Calculated properties

| crystal | symmetry | case | functional | remark | result |
|---|---|---|---|---|---|
| L12 Al3Lu | Pm-3m | r2SCAN structure | PBEsol + Boltzmann transport with a constant mean free path | the same calculation in r2SCAN missed its lab check | nH(295 K) from the magnitude of the mean Hall coefficient 4.54 ×10²² cm⁻³; Hall mobility μH at 295 K per nanometer of mean free path 1.09 cm2/V·s |
| ZrGeSb | #129 | at the r2SCAN equilibrium geometry | r²SCAN + Boltzmann transport with a constant mean free path | this method missed its lab check; so anisotropic that a polycrystal's value can lie far from the mean | nH(295 K) from the magnitude of the mean Hall coefficient 1.78 ×10²² cm⁻³; Hall mobility μH at 295 K per nanometer of mean free path 1.89 cm2/V·s |
| Pt2Mo-type Ni₂V | - | r2SCAN-relaxed structure, a < b < c | r²SCAN + Boltzmann transport with a constant mean free path | this method missed its lab check; so anisotropic that a polycrystal's value can lie far from the mean | nH(295 K) from the magnitude of the mean Hall coefficient 17.6 ×10²² cm⁻³; Hall mobility μH at 295 K per nanometer of mean free path 0.520 cm2/V·s |
| SnAu₂Y₂ | #136 | at the r2SCAN equilibrium geometry | PBEsol + Boltzmann transport with a constant mean free path | the same calculation in r2SCAN missed its lab check; so anisotropic that a polycrystal's value can lie far from the mean | nH(295 K) from the magnitude of the mean Hall coefficient 3.60 ×10²² cm⁻³; Hall mobility μH at 295 K per nanometer of mean free path 0.674 cm2/V·s |
| Hf2S | P63/mmc | r2SCAN structure | PBEsol + Boltzmann transport with a constant mean free path | the same calculation in r2SCAN missed its lab check | nH(295 K) from the magnitude of the mean Hall coefficient 0.658 ×10²² cm⁻³; Hall mobility μH at 295 K per nanometer of mean free path 4.15 cm2/V·s |
| delta-Ga₃Ni₅ | - | r²SCAN meta-GGA geometry, axes labelled b, a, c from longest to shortest | r²SCAN + SOC + Boltzmann transport with a constant mean free path | the same calculation in r2SCAN missed its lab check | nH(295 K) from the magnitude of the mean Hall coefficient 3.04 ×10²² cm⁻³; Hall mobility μH at 295 K per nanometer of mean free path 1.58 cm2/V·s |
| Sn₅Li₁₃ | #164 | at the r2SCAN equilibrium geometry | LAK + Boltzmann transport with a constant mean free path | the same calculation in r2SCAN missed its lab check; so anisotropic that a polycrystal's value can lie far from the mean | nH(295 K) from the magnitude of the mean Hall coefficient 1.53 ×10²² cm⁻³; Hall mobility μH at 295 K per nanometer of mean free path 1.60 cm2/V·s |
| Bi2Te3-type In₂Te₃ | - | at the r2SCAN equilibrium geometry | r²SCAN + Boltzmann transport with a constant mean free path | this method missed its lab check; without dispersion, so weakly bound layers or chains may lie too far apart; the bands' parts of the mean Hall coefficient nearly cancel, so unequal scattering could change even its sign; so anisotropic that a polycrystal's value can lie far from the mean | nH(295 K) from the magnitude of the mean Hall coefficient 0.742 ×10²² cm⁻³; Hall mobility μH at 295 K per nanometer of mean free path 1.34 cm2/V·s |
| SnNb₂C MAX phase | - | at the r2SCAN equilibrium geometry | HSE06 + Boltzmann transport with a constant mean free path | the same calculation in r2SCAN missed its lab check | nH(295 K) from the magnitude of the mean Hall coefficient 2.82 ×10²² cm⁻³; Hall mobility μH at 295 K per nanometer of mean free path 1.87 cm2/V·s |
| CaCu5-type Cu₅Y | - | at the r2SCAN equilibrium geometry | r²SCAN + Boltzmann transport with a constant mean free path | this method missed its lab check; so anisotropic that a polycrystal's value can lie far from the mean | nH(295 K) from the magnitude of the mean Hall coefficient 4.20 ×10²² cm⁻³; Hall mobility μH at 295 K per nanometer of mean free path 1.55 cm2/V·s |
| Ru₃YB₂ | #191 | at the r2SCAN equilibrium geometry | r²SCAN + Boltzmann transport with a constant mean free path | this method missed its lab check; the bands' parts of the mean Hall coefficient nearly cancel, so unequal scattering could change even its sign | nH(295 K) from the magnitude of the mean Hall coefficient 19.5 ×10²² cm⁻³; Hall mobility μH at 295 K per nanometer of mean free path 0.288 cm2/V·s |
| Re₂C | #194 | at the r2SCAN equilibrium geometry | LAK + Boltzmann transport with a constant mean free path | the same calculation in r2SCAN missed its lab check; so anisotropic that a polycrystal's value can lie far from the mean | nH(295 K) from the magnitude of the mean Hall coefficient 25.6 ×10²² cm⁻³; Hall mobility μH at 295 K per nanometer of mean free path 0.218 cm2/V·s |
| PdTiGe | #62 | r²SCAN meta-GGA geometry, axes labelled c, a, b from longest to shortest | HSE06 + Boltzmann transport with a constant mean free path | the same calculation in r2SCAN missed its lab check; its Fermi surface is small, so slight doping could change this greatly; this method found a gap on its coarse mesh, which may be false | nH(295 K) from the magnitude of the mean Hall coefficient 0.0769 ×10²² cm⁻³; Hall mobility μH at 295 K per nanometer of mean free path 3.40 cm2/V·s |
| Al₉Ir₂ | #14 | r2SCAN-relaxed structure, a < b < c | r²SCAN + SOC + Boltzmann transport with a constant mean free path | the same calculation in r2SCAN missed its lab check | nH(295 K) from the magnitude of the mean Hall coefficient 2.94 ×10²² cm⁻³; Hall mobility μH at 295 K per nanometer of mean free path 0.689 cm2/V·s |
| costibite CoSbS | #31 | r2SCAN-relaxed structure, a < b < c | r²SCAN + SOC + Boltzmann transport with a constant mean free path | the same calculation in r2SCAN missed its lab check; its Fermi surface is small, so slight doping could change this greatly; it has a gap, or nearly one, in some functional, so may be no metal | nH(295 K) from the magnitude of the mean Hall coefficient 0.0684 ×10²² cm⁻³; Hall mobility μH at 295 K per nanometer of mean free path 1.71 cm2/V·s |
| Heusler GaPd₂Sc | - | at the r2SCAN equilibrium geometry | PBEsol + Boltzmann transport with a constant mean free path | the same calculation in r2SCAN missed its lab check; the lattice has imaginary phonons at 295 K in one or more functionals | nH(295 K) from the magnitude of the mean Hall coefficient 5.79 ×10²² cm⁻³; Hall mobility μH at 295 K per nanometer of mean free path 1.13 cm2/V·s |
| InCa | #139 | at the r2SCAN equilibrium geometry | LAK + Boltzmann transport with a constant mean free path | the same calculation in r2SCAN missed its lab check; so anisotropic that a polycrystal's value can lie far from the mean | nH(295 K) from the magnitude of the mean Hall coefficient 2.01 ×10²² cm⁻³; Hall mobility μH at 295 K per nanometer of mean free path 1.49 cm2/V·s |
| CaCu5-type Cu₅Sr | #191 | at the r2SCAN equilibrium geometry | PBEsol + Boltzmann transport with a constant mean free path | the same calculation in r2SCAN missed its lab check | nH(295 K) from the magnitude of the mean Hall coefficient 6.16 ×10²² cm⁻³; Hall mobility μH at 295 K per nanometer of mean free path 0.963 cm2/V·s |
| RuYB₂ | #62 | r²SCAN meta-GGA geometry, axes labelled c, a, b from longest to shortest | LAK + Boltzmann transport with a constant mean free path | the same calculation in r2SCAN missed its lab check | nH(295 K) from the magnitude of the mean Hall coefficient 1.38 ×10²² cm⁻³; Hall mobility μH at 295 K per nanometer of mean free path 2.07 cm2/V·s |
| Cu2Al3 | P-3m1 | r2SCAN structure | r²SCAN + Boltzmann transport with a constant mean free path | this method missed its lab check | nH(295 K) from the magnitude of the mean Hall coefficient 2.27 ×10²² cm⁻³; Hall mobility μH at 295 K per nanometer of mean free path 1.97 cm2/V·s |
| LaMg4Cu | P-62m | r2SCAN structure | r²SCAN + SOC + Boltzmann transport with a constant mean free path | the same calculation in r2SCAN missed its lab check; so anisotropic that a polycrystal's value can lie far from the mean | nH(295 K) from the magnitude of the mean Hall coefficient 1.64 ×10²² cm⁻³; Hall mobility μH at 295 K per nanometer of mean free path 1.97 cm2/V·s |
| NiP3 | Im-3 | r2SCAN structure | HSE06 + Boltzmann transport with a constant mean free path | the same calculation in r2SCAN missed its lab check | nH(295 K) from the magnitude of the mean Hall coefficient 1.49 ×10²² cm⁻³; Hall mobility μH at 295 K per nanometer of mean free path 1.94 cm2/V·s |
| C49 HfGe₂ | - | r²SCAN meta-GGA geometry, axes labelled b, a, c from longest to shortest | r²SCAN + Boltzmann transport with a constant mean free path | this method missed its lab check; so anisotropic that a polycrystal's value can lie far from the mean | nH(295 K) from the magnitude of the mean Hall coefficient 0.304 ×10²² cm⁻³; Hall mobility μH at 295 K per nanometer of mean free path 9.27 cm2/V·s |
| GaPt₅P | #123 | at the r2SCAN equilibrium geometry | r²SCAN + SOC + Boltzmann transport with a constant mean free path | the same calculation in r2SCAN missed its lab check; the lattice has imaginary phonons at 295 K in one or more functionals | nH(295 K) from the magnitude of the mean Hall coefficient 2.54 ×10²² cm⁻³; Hall mobility μH at 295 K per nanometer of mean free path 0.600 cm2/V·s |
| PbHgNa₂ | #63 | r2SCAN-relaxed structure, c < b < a | r²SCAN + SOC + Boltzmann transport with a constant mean free path | the same calculation in r2SCAN missed its lab check; so anisotropic that a polycrystal's value can lie far from the mean | nH(295 K) from the magnitude of the mean Hall coefficient 0.0980 ×10²² cm⁻³; Hall mobility μH at 295 K per nanometer of mean free path 7.39 cm2/V·s |
| L12 Pd₃La | #221 | at the r2SCAN equilibrium geometry | LAK + Boltzmann transport with a constant mean free path | the same calculation in r2SCAN missed its lab check | nH(295 K) from the magnitude of the mean Hall coefficient 5.06 ×10²² cm⁻³; Hall mobility μH at 295 K per nanometer of mean free path 0.652 cm2/V·s |
| CaCdSn | P-62m | r2SCAN structure | PBEsol + Boltzmann transport with a constant mean free path | the same calculation in r2SCAN missed its lab check; the mean Hall coefficient's sign depends on the scattering that is assumed | nH(295 K) from the magnitude of the mean Hall coefficient 0.282 ×10²² cm⁻³; Hall mobility μH at 295 K per nanometer of mean free path 3.34 cm2/V·s |
| K2Cu5Te5 | Cmcm | r2SCAN structure, axes a < b < c | r²SCAN + SOC + Boltzmann transport with a constant mean free path | the same calculation in r2SCAN missed its lab check; without dispersion, so weakly bound layers or chains may lie too far apart; may not be converged; so anisotropic that a polycrystal's value can lie far from the mean; numerically unsure, as it hardly conducts in one direction | nH(295 K) from the magnitude of the mean Hall coefficient 0.0380 ×10²² cm⁻³ |
| Zintl phase TlNa | - | at the r2SCAN equilibrium geometry | r²SCAN + SOC + Boltzmann transport with a constant mean free path | the same calculation in r2SCAN missed its lab check; the lattice has imaginary phonons at 295 K in one or more functionals | nH(295 K) from the magnitude of the mean Hall coefficient 0.121 ×10²² cm⁻³; Hall mobility μH at 295 K per nanometer of mean free path 6.63 cm2/V·s |
| Chevrel phase InMo6Se8 | R-3 | r2SCAN structure | r²SCAN + Boltzmann transport with a constant mean free path | this method missed its lab check; the bands' parts of the mean Hall coefficient nearly cancel, so unequal scattering could change even its sign | nH(295 K) from the magnitude of the mean Hall coefficient 7.64 ×10²² cm⁻³; Hall mobility μH at 295 K per nanometer of mean free path 0.193 cm2/V·s |
| Ir₅Sc₂SiB₂ | #127 | at the r2SCAN equilibrium geometry | PBEsol + Boltzmann transport with a constant mean free path | the same calculation in r2SCAN missed its lab check; so anisotropic that a polycrystal's value can lie far from the mean | nH(295 K) from the magnitude of the mean Hall coefficient 0.939 ×10²² cm⁻³ |
| Pb₃CuHf₅ | #193 | at the r2SCAN equilibrium geometry | PBEsol + Boltzmann transport with a constant mean free path | the same calculation in r2SCAN missed its lab check; may not be converged; so anisotropic that a polycrystal's value can lie far from the mean | nH(295 K) from the magnitude of the mean Hall coefficient 4.42 ×10²² cm⁻³; Hall mobility μH at 295 K per nanometer of mean free path 0.745 cm2/V·s |